| formula | system | functional | remark | classical capture barrier from the configuration-coordinate curves (electron capture at charge -1) [eV] | Marcus capture barrier (electron capture at charge -1) [eV] |
|---|---|---|---|---|---|
| baddeleyite-type HfO$_2$ | Ru in an interstitial position (Ru$_\text{i}$), μ$_{tot}$(q = -1) = 1 μB, μ$_{tot}$(q = -2) = 0 μB | DFT (r2SCAN) | one charge is never the lowest (negative U); such barriers missed their lab check, and real ones can be far lower | 0.01 | 0.01 |